Formula	Case	Method	Remark	¹⁷O NMR quadrupolar coupling parameter C_Q [MHz]
low-density a-InGaZnO4 (ρ = 4.75 g/cm³)	O atom (bonded to 1 In, 2 Ga and 1 Zn; 3.30 Å from the defect) at an O vacancy holding two H (charge 0; as two H on metals; the missing O was bonded to 1 In and 3 Zn; nearest metals Zn at 1.9 Å, In at 2.0 Å, Zn at 2.1 Å, Zn at 2.9 Å and Zn at 3.1 Å)	HSE06 on r2SCAN geometries	such values missed their lab check; a learned potential made the glass; the sign means little, as η is near 1	-3.49